Formula, Symmetry, System, Theory, Remark, Result
Fe2NiCu2, Immm, -, EAM (force field), -, lowest optical phonon frequency at Γ (imaginary shown as negative) 72.43 1/cm
Ba2HfVS6, "P-3m1, No. 164", -, PET-OMat-S (machine-learned potential), -, mean atomic volume 24.1 A^3/atom
MnFe2Pd4Ni5, Pmm2, -1.2% biaxial strain in the (100) plane, GGA-PBEsol, -, density of electronic states g(E) within roughly 0.4 eV on either side of the Fermi level 0.778 states/eV per atom; electron spin polarization in an energy window around EF -42.44 %; largest atomic spin magnetic moment 3.651 Bohr magnetons; energy relative to the unstrained structure 3.028 meV atom⁻¹; average in-plane stress (tensile positive) -3.353 GPa
MgGaTe2I, "P2/m, No. 10", -, GGA-PBEsol, -, crystallographic density Dx 5.047 g/cm^3; average nearest-neighbor distance 2.794 Å; unit-cell parameter a 4.514 Å; lattice constant b 3.977 Å; c-axis lattice parameter 8.827 Å; interaxial angle β in the conventional cell 98.65 degrees
VSe, "Cmcm, No. 63", +0.75% shear strain between [010] and [001], RPBE, -, largest atomic spin magnetic moment 2.220 Bohr magnetons
MnFePd6, "Fm-3m, No. 225", +1.5% biaxial strain in the (001) plane, r²SCAN, doubtful, electron spin polarization in an energy window around EF -39.25 %
CdI2-type NiTe2, -, -, PBE+D3(BJ), -, density of electronic states g(E) within roughly 0.2 eV on either side of the Fermi level 0.533 states/eV per atom; average band velocity magnitude at EF 6.173 10⁵ m/s
NbMoS4, "R3m, No. 160", -, r²SCAN+rVV10, -, density of electronic states g(E) within roughly 0.2 eV on either side of the Fermi level 0.404 states/eV per atom